{"formula": "Mn2CoAl", "sg": "F-43m", "case": "Ga-for-Mn substitution (GaMn) (next to 4 Co and 4 Mn), 1/16 substitution", "xc": "DFT-r2SCAN", "cell length a [Å]": 5.906, "average distance from the dopant site to its 8 nearest neighbors [Å]": 2.494, "relative change in volume per atom [%]": -0.122}
{"formula": "YbMn2Ge2", "sg": "I4/mmm", "xc": "DFT-PBEsol", "cell length a [Å]": 3.875, "c-axis lattice parameter [Å]": 10.72, "measured": "a = 4.067, c = 10.871 Å (CeAl2Ga2 type)"}